First-principles data

Task: estimate the r2SCAN+rVV10 result for the reaction InCl(g) → InCl* (adsorption of a growth species) on pristine (110) facet of InP (lateral cell size 1.47 nm²) (remark: charges from the smooth valence density).
Answer: Bader charge of the adsorbed In atom 0.63 e and Bader charge of the adsorbed Cl atom -0.65 e